{"formula": "BSbO4", "sg": "I-4", "xc": "PBEsol", "B0 [GPa]": 35}
{"formula": "Sr2TiSnO6", "sg": "Fm-3m", "case": "(001)-plane biaxial strain: +1%", "xc": "PBEsol", "remark": "doubtful", "electron effective mass [mₑ]": 3.01}